{"compound": "triclinic In3Te2SeS", "space_group": "P-1", "method": "DFT-r2SCAN", "mean Se–neighbor distance (5 nearest neighbors) [Å]": 2.865}
{"compound": "triclinic Pb3TeSeBr2", "space_group": "P-1", "method": "DFT-r2SCAN", "mean Se–neighbor distance (5 nearest neighbors) [Å]": 3.057}